Computed values

Compound & Method & Remark & log10 of the upper-bound first-order rate constant (s⁻¹) at 300 °C under 100 Pa of N$_2$ \\
\hline
gas-phase reaction cyclo[C(CCH2)CHCHCHCH] → cyclo[C(CCH)CHCHCHCH] + H & a collision-limit estimate on PBE0-D3(BJ) with Lindemann falloff & not checked against measurements & -13.9 \\
gas-phase reaction AlH2Cl → AlH2 + Cl & a collision-limit estimate on ωB97M(2)//PBE0-D3(BJ) with Lindemann falloff & not checked against measurements & -32.8 \\
gas-phase reaction CH3CH2CHCH2 → CH2CHCH2 + CH3 & a collision-limit estimate on PBE0-D3(BJ) with Lindemann falloff & not checked against measurements & -9.0 \\
gas-phase reaction SiH3N(C(CH3)(NCH3))(CH3) → SiH3NC(CH3)(NCH3) + CH3 & a collision-limit estimate on CCSD(T)//PBE0-D3(BJ) with Lindemann falloff & not checked against measurements; a species has a lower, rearranged form & -12.0 \\